| formula | system | functional | remark | ¹⁷O quadrupole coupling constant (C_Q) [MHz] |
|---|---|---|---|---|
| amorphous InGaZnO4 of low density (4.75 g/cm³) | O atom (bonded to 2 In and 1 Zn; 3.18 Å from the defect) at an O vacancy holding one H (charge -1; as H on metal; the missing O was bonded to 1 In, 1 Ga and 1 Zn; nearest metals Zn at 1.6 Å, Ga at 2.0 Å, In at 2.5 Å, Ga at 3.2 Å and Zn at 3.7 Å) | HSE06 on r²SCAN geometries | such values missed their lab check; a learned potential made the glass; metals trap two of the electrons, and in HSE06 such forms are almost never as stable as charge +1 | 5.89 |